First-principles data

a 5-layer stack of H-MoTe2 in AbA BcB AbA CaC AbA stacking, sites lettered from the bottom, anions in capitals
functional: LDA
remark: not checked against measurements
lattice constant (fixed at the lone layer's): 3.465 Å
electrostatic potential step (vacuum above minus below): -1.1 mV
out-of-plane 2D polarization (positive upward): -0.010 pC/m

gaseous Ti(NMe2)3(SMe), name: tris(dimethylamido)(methanethiolato)titanium
functional: ωB97M-V//ωB97X-D3(BJ)
remark: not checked against measurements
vertical ionization energy: 7.76 eV
adiabatic ionization energy: 7.17 eV
adiabatic electron affinity: 0.91 eV
anion vertical detachment energy: 1.44 eV